When rhombohedral Li4Fe3CoO8 [R-3m, No. 166] (-0.5% uniaxial strain along [0001]) is calculated with PBE, the calculated energy gap is 0.00 eV.
When tetragonal FeCo4Ni3 [P-4m2, No. 115] is calculated with PET-OMat-S (machine-learned potential), the minimum optical phonon frequency ω_min at the Γ point (imaginary modes negative) is 157.2 cm⁻¹.
When trigonal NaBSe2 [P3m1, No. 156] is calculated with LDA, the minimum optical phonon frequency ω_min at the Γ point (imaginary modes negative) is -70.05 cm⁻¹.
We ran PBE on rock-salt hafnium(III) nitride [Fm-3m, No. 225] and found that its calculated density is 13.58 g/cc and its lattice constant a is 4.549 angstrom. In the lab, HfN (Fm-3m) shows a density of 13.8 g/cm³ (NaCl type, X-ray density) and a = 4.5 Å (NaCl type).